First-principles data

ZrVAt$_6$ (space group P$\bar{3}$1m), neutral zirconium interstitial ($\mathrm{Zr_{i}}$), pure-element reservoirs, 24-atom supercell / HSE06+D3(BJ) (remark: doubtful: it includes the strain energy of another functional's geometry) / defect formation enthalpy ΔH$_f$ 0.7 eV